Formula & System & Functional & Remark & Result \\
\hline
a-Ga$_{2}$O$_{3}$ & Ga atom (neighbours O at 1.81, 1.82 and 1.83 Å; H at 1.68 Å; nearest metal Ga at 2.96 Å; 1.68 Å from the defect) at an O vacancy holding one H (charge +1; as H on metal; the missing O was bonded to 3 Ga; nearest metals Ga at 1.9 Å, Ga at 1.9 Å, Ga at 2.2 Å, Ga at 3.2 Å and Ga at 3.4 Å) & HSE06 ΔSCF on r²SCAN geometries & not checked against measurements; a learned potential made the glass; without the cell's charged background, about 0.2 eV higher per unit of positive charge & Ga 2p core-level shift (CLS) from the mean Ga binding energy in the pristine film 0.19 eV \\
non-crystalline In-Ga oxide of metal composition In:Ga = 1:5 & Ga atom (neighbours O at 1.76, 1.83 and 1.92 Å; H at 1.67 Å; nearest metal Ga at 3.07 Å; 1.67 Å from the defect) at an O vacancy holding one H (charge +1; as H on metal; the missing O was bonded to 1 In and 2 Ga; nearest metals Ga at 1.6 Å, Ga at 2.0 Å, In at 2.5 Å, Ga at 3.3 Å and Ga at 3.6 Å) & HSE06 ΔSCF on r²SCAN geometries & not checked against measurements; a learned potential made the glass; without the cell's charged background, about 0.2 eV higher per unit of positive charge & Ga 2p core-level shift (CLS) from the mean Ga binding energy in the pristine film -0.12 eV \\
amorphous In-Ga oxide (In:Ga = 1:2) & Ga atom (neighbours O at 1.83, 1.83, 1.87, 1.97 and 2.32 Å; nearest metal Ga at 2.93 Å), defect-free, quenched sample 6 & r²SCAN ΔSCF & not checked against measurements; a learned potential made the glass & Ga 2p core-level shift (CLS) from the mean Ga binding energy in the pristine film 0.11 eV \\
amorphous Ga-Zn oxide (Ga:Zn = 2:1) & Ga atom (neighbours O at 1.83, 1.86 and 1.90 Å; H at 1.58 Å; nearest metal Ga at 3.10 Å; 1.58 Å from the defect) at an O vacancy holding two H (charge +2; as one H on metal and a hydroxyl; the missing O was bonded to 2 Ga and 2 Zn; nearest metals Ga at 1.7 Å, Ga at 2.3 Å, Zn at 2.4 Å, Zn at 2.5 Å and Ga at 3.5 Å) & HSE06 ΔSCF on r²SCAN geometries & not checked against measurements; a learned potential made the glass; without the cell's charged background, about 0.2 eV higher per unit of positive charge & Ga 2p core-level shift (CLS) from the mean Ga binding energy in the pristine film 0.18 eV \\
pseudomorphic Al0.25Ga0.75N on GaN(0001) & Ga atom (bonded to 1 H at 1.67 Å and 3 N at 1.92 to 1.93 Å; bonded to the added H; 0.9 Å into the GaN from the interface at the Ga face (0001) of GaN) at an N vacancy with added H (charge 0; 0.9 Å into the GaN from the interface at the Ga face (0001) of GaN) in a stack & PBEsol ΔSCF on HSE06 geometries & atoms' shifts narrowly missed their lab check; one small model of the interface; the alloy is an ordered stand-in & Ga 2p CLS vs. the mean BE in the defect-free GaN interior 0.31 eV; initial-state component of the Ga 2p binding-energy shift, referenced to the average peak position inside the pristine GaN 0.54 eV; core-hole relaxation part of the Ga 2p chemical shift with respect to the mean line inside the defect-free GaN -0.23 eV \\
amorphous Ga-Zn oxide (Ga:Zn = 5:1) & Ga atom (neighbours O at 1.86, 1.87 and 1.93 Å; H at 1.53 Å; nearest metal Ga at 2.81 Å; 1.53 Å from the defect) at interstitial H (charge -1; as H on metal; nearest metals Ga at 1.5 Å, Zn at 2.2 Å, Ga at 2.7 Å, Ga at 3.0 Å and Ga at 3.3 Å) & HSE06 ΔSCF on r²SCAN geometries & not checked against measurements; a learned potential made the glass; usually not the lowest form at this charge; includes a lasting rearrangement of the glass; without the cell's charged background, about 0.2 eV higher per unit of positive charge & Ga 2p core-level shift (CLS) from the mean Ga binding energy in the pristine film -0.01 eV \\